[TASK] V_As–F pair near the Al2O3/In0.5Ga0.5As(001) heterointerface, cation-terminated substrate, depth 2.0 Å in In0.5Ga0.5As from interface 1, upper cation-terminated In0.5Ga0.5As(001)/Al2O3 interface (remark: one site in one model; one charge is only metastable; the same calculation in HSE06 missed its lab check): trap energy ET − EV for the 0/-1 transition, with respect to the In0.5Ga0.5As valence band = 1.33 eV, trap energy ET − EV for the 0/-2 transition, with respect to the In0.5Ga0.5As valence band = 1.12 eV, trap energy ET − EV for the -1/-2 transition, with respect to the In0.5Ga0.5As valence band = 0.91 eV